DFT results

At the HSE06 with spin–orbit coupling level, electrons as charge carriers in Ca3Ga5 (space group Cmcm) shows a thermopower at 300 K for a doping level of 1e+18 cm⁻³ of 5 uV/K, a thermopower at 300 K for a doping level of 1e+19 cm⁻³ of 5 uV/K and a thermopower at 300 K for a doping level of 1e+21 cm⁻³ of 8 uV/K.
At the HSE06 with spin–orbit coupling level, electrons in Zr2TlC (space group P63/mmc) shows a thermopower at 300 K for a doping level of 1e+18 cm⁻³ of 7 uV/K, a thermopower at 300 K for a doping level of 1e+19 cm⁻³ of 7 uV/K and a thermopower at 300 K for a doping level of 1e+20 cm⁻³ of 7 uV/K.
According to HSE06 with spin–orbit coupling, valence-band holes in B6C (space group R-3m) has a thermopower at 300 K for a doping level of 1e+18 cm⁻³ of 17 uV/K, a thermopower at 300 K for a doping level of 1e+19 cm⁻³ of 305 uV/K, a thermopower at 300 K for a doping level of 1e+20 cm⁻³ of 290 uV/K and a thermopower at 300 K for a doping level of 1e+21 cm⁻³ of 112 uV/K.
According to HSE06 with spin–orbit coupling, valence-band holes in tetragonal Rb2KInF6 (remark: The holes are so heavy that they may hop rather than move in bands, which the calculation assumes) has a thermopower at 300 K for a doping level of 1e+18 cm⁻³ of 830 uV/K, a thermopower at 300 K for a doping level of 1e+19 cm⁻³ of 632 uV/K, a thermopower at 300 K for a doping level of 1e+20 cm⁻³ of 433 uV/K and a thermopower at 300 K for a doping level of 1e+21 cm⁻³ of 233 uV/K.
At the r²SCAN with spin–orbit coupling level, electrons as charge carriers in zinc sulphide (space group P3m1) shows a thermopower at 300 K for a doping level of 1e+18 cm⁻³ of -284 uV/K.
According to HSE06 with spin–orbit coupling, electrons as charge carriers in MgTi2O2(PO4)2 (space group P21/c) (remark: The electrons are so heavy that they may hop rather than move in bands, which the calculation assumes) has a thermopower at 300 K for a doping level of 1e+18 cm⁻³ of -691 uV/K, a thermopower at 300 K for a doping level of 1e+19 cm⁻³ of -493 uV/K, a thermopower at 300 K for a doping level of 1e+20 cm⁻³ of -298 uV/K and a thermopower at 300 K for a doping level of 1e+21 cm⁻³ of -120 uV/K.
According to HSE06 with spin–orbit coupling, holes in AgInTe2 (space group Pna21) has a thermopower at 300 K for a doping level of 1e+21 cm⁻³ of 26 uV/K.
According to HSE06 with spin–orbit coupling, valence-band holes in lanthanum tritelluride (space group Cmcm) has a thermopower at 300 K for a doping level of 1e+18 cm⁻³ of 0 uV/K, a thermopower at 300 K for a doping level of 1e+19 cm⁻³ of 0 uV/K, a thermopower at 300 K for a doping level of 1e+20 cm⁻³ of 0 uV/K and a thermopower at 300 K for a doping level of 1e+21 cm⁻³ of 0 uV/K.
At the HSE06 with spin–orbit coupling level, valence-band holes in Sb2Se2S (space group R-3m) shows a thermopower at 300 K for a doping level of 1e+21 cm⁻³ of 44 uV/K.
At the HSE06 with spin–orbit coupling level, electrons in As2Se3 (space group P-1) shows a thermopower at 300 K for a doping level of 1e+21 cm⁻³ of -29 uV/K.
According to HSE06 with spin–orbit coupling, electrons as charge carriers in lithium ethanethiolate (space group P21/c) has a thermopower at 300 K for a doping level of 1e+21 cm⁻³ of -28 uV/K.
According to r²SCAN with spin–orbit coupling, electrons in CaTa4O11 (space group P6322) has a thermopower at 300 K for a doping level of 1e+21 cm⁻³ of -94 uV/K.
According to HSE06 with spin–orbit coupling, valence-band holes in orthorhombic dicalcium germanide has a thermopower at 300 K for a doping level of 1e+21 cm⁻³ of 18 uV/K.
According to r²SCAN with spin–orbit coupling, electrons as charge carriers in Mg2TiIr5B2 (space group P4/mbm) (remark: The undoped crystal's own electrons and holes change the coefficient by 10 μV/K or more up to 10²¹ per cm³ at 300 K, up to 10²¹ at 600 K and up to 10²¹ at 900 K, and the second set's often at heavier doping and lower temperature too. Those values, of which some even have their sign reversed, hang on the overlap, and on giving electrons and holes the same relaxation time. r2SCAN can close a real gap) has a thermopower at 300 K for a doping level of 1e+18 cm⁻³ of 7 uV/K, a thermopower at 300 K for a doping level of 1e+19 cm⁻³ of 7 uV/K and a thermopower at 300 K for a doping level of 1e+20 cm⁻³ of 7 uV/K.
According to HSE06 with spin–orbit coupling, valence-band holes in HfGa2 (space group I41/amd) has a thermopower at 300 K for a doping level of 1e+18 cm⁻³ of 3 uV/K, a thermopower at 300 K for a doping level of 1e+19 cm⁻³ of 3 uV/K, a thermopower at 300 K for a doping level of 1e+20 cm⁻³ of 4 uV/K and a thermopower at 300 K for a doping level of 1e+21 cm⁻³ of 5 uV/K.
According to r²SCAN with spin–orbit coupling, valence-band holes in mullite-type Bi2Ga4O9 has a thermopower at 300 K for a doping level of 1e+18 cm⁻³ of 784 uV/K, a thermopower at 300 K for a doping level of 1e+19 cm⁻³ of 586 uV/K, a thermopower at 300 K for a doping level of 1e+20 cm⁻³ of 389 uV/K and a thermopower at 300 K for a doping level of 1e+21 cm⁻³ of 195 uV/K.